Simulation summary

We ran r2SCAN+rVV10 on HgS in P42/mnm and found that its formation enthalpy is -0.16 eV per atom. Experimentally, HgS (cinnabar (red), P3121) has a formation enthalpy of -13.9 kcal/mol, or -0.3014 eV/atom.
We ran r²SCAN on Ru₂LaAs₂ in P4/nmm, no. 129 and found that its formation enthalpy is -0.81 eV per atom.